DFT results

Crystal  System  Theory  Remark  Change in apparent activation energy relative to the clean surface, both measured from the gas phase [eV]
reaction Ir(EtCp)(chd)* → Ir(cyclo[C(CHCH3)CHCHCHCH])(chd)* + H* on Ir(111) precovered with 5.6 NH per nm²  1.61 nm² cell, chd: 1,3-cyclohexadiene  optB88-vdW//rev-vdW-DF2  the same calculation in rev-vdW-DF2 missed its lab check on clean surfaces' barriers; the barrier may be too high, as the path starts above the reactants' lowest state; counts from the reactant's rearranged layer; the top may be too high, as its layer is in a higher form than the reactant's; the search may have missed a lower arrangement of the layer; it binds differently on the clean surface  1.19
reaction Ru(acac)2(CO)2* + O* → Ru(acac)(CO)2* + CH3C(O)2CHC(CH3)O* on Ru(0001) precovered with 5.0 O per nm²  1.59 nm² cell, acac: acetylacetonate  rev-vdW-DF2  this method missed its lab check on clean surfaces' barriers; a lower path, on which other bonds change too, may exist; only an estimate, as no saddle converged; the clean surface's cell may differ in width; the clean surface's value is doubtful  1.15
surface step chd* → cyclo[CH2CHCHCHCHCH]* + H* on the Mo(110) surface carrying 10.7 preadsorbed F per nm²  1.12 nm² cell, chd: 1,3-cyclohexadiene  RPBE//rev-vdW-DF2  the layer has a lower arrangement that the search missed; the layer rearranges into a higher form than its reference, and a lower one may exist  0.79
bond cleavage in CH3CH2I* to yield C2H5* and I* on Rh(111) with an acetylacetonate adlayer of 1.9 ligands nm⁻²  1.57 nm² cell, acac: acetylacetonate  r²SCAN+rVV10//rev-vdW-DF2  the same calculation in rev-vdW-DF2 missed its lab check on clean surfaces' barriers; the slab's lower magnetic state isn't used; the clean surface's cell may differ in width  0.21